Simulation summary

## Sr2CuAg3Sn4 in P-4m2
DFT-r2SCAN results
avg. Bader charge (Sr): 1.42 e
avg. Bader charge (Cu): -0.29 e
avg. Bader charge (Ag): -0.60 e
avg. Bader charge (Sn): -0.19 e